{"formula": "rhombohedral Sb2Te3", "sg": "R-3m", "case": "interstitial B, in the growth that favours it most, with chemical potentials relative to the elements of 0 eV for B", "xc": "r2SCAN+rVV10 with HSE06 band edges", "remark": "an unsure finite-size correction; a lower state may be missing; not checked against measurements", "E_form at the VBM (q = +3) [eV]": 1.86, "E_form at the VBM (q = +2) [eV]": 1.98, "E_form at the VBM (q = +1) [eV]": 2.03, "E_form (EF at midgap) [eV]": 2.24}